First-principles data

Task: estimate the RPBE on rescaled r2SCAN geometries result for a free-standing (111) nanofilm (thickness 1.78 nm) of Ir (#225) (thickness: 8 atomic layers, adsorbate: F (ordered, top side only), coverage: 7.8 atoms/nm²) (remark: not checked against measurements).
Answer: surface binding energy per adsorbed F atom with respect to ½ F₂ (negative if favourable, not ZPE-corrected) -2.13 eV

Task: estimate the PBEsol on rescaled r2SCAN geometries result for a free-standing (110) nanofilm (thickness 0.63 nm) of AlRu (#221) (thickness: 3 atomic layers, adsorbate: F (ordered, top side only), coverage: 7.9 atoms/nm²) (remark: not checked against measurements).
Answer: surface binding energy per adsorbed F atom with respect to ½ F₂ (negative if favourable, not ZPE-corrected) -3.57 eV

Q: What does RPBE on rescaled r2SCAN geometries give for a free-standing (110) nanofilm (thickness 1.82 nm) of AlNi (#221) (thickness: 9 atomic layers, adsorbate: F (ordered, top side only), coverage: 8.6 atoms/nm²) (remark: not checked against measurements)?
A: The surface binding energy per adsorbed F atom with respect to ½ F₂ (negative if favourable, not ZPE-corrected) is -3.45 eV.

Q: What does RPBE on rescaled r2SCAN geometries give for a free-standing 0.61 nm thick (111) film of CoSi2 (Fm-3m) (6 atomic layers, both faces Si-terminated and cut 0.77 Å above the next Co layer, with 8.2 F atoms/nm² adsorbed in an ordered layer on the top face) (remark: not checked against measurements)?
A: The surface binding energy per adsorbed F atom with respect to ½ F₂ (negative if favourable, not ZPE-corrected) is -3.49 eV.

Q: What does r2SCAN give for a free-standing (0001) nanofilm (thickness 1.07 nm) of Ru (#194) (thickness: 5 atomic layers, adsorbate: F (ordered, top side only), coverage: 7.9 atoms/nm²) (remark: not checked against measurements)?
A: The surface binding energy per adsorbed F atom with respect to ½ F₂ (negative if favourable, not ZPE-corrected) is -3.19 eV.

Q: What does PBEsol on rescaled r2SCAN geometries give for a free-standing (100) nanofilm (thickness 1.07 nm) of Cu (#225) (thickness: 6 atomic layers, adsorbate: F (ordered, top side only), coverage: 7.8 atoms/nm²) (remark: not checked against measurements)?
A: The surface binding energy per adsorbed F atom with respect to ½ F₂ (negative if favourable, not ZPE-corrected) is -2.94 eV.